* TaMo5 (space group C2/m): r2SCAN formation energy -0.09 eV atom⁻¹
* Na2LiCuO2 (space group P42/mnm): r2SCAN formation energy -1.36 eV atom⁻¹
* AuBi2Te (space group R-3m): r2SCAN+rVV10 formation energy -0.06 eV atom⁻¹
* CsNiAsF6 (space group C2): r2SCAN+U formation energy -2.38 eV atom⁻¹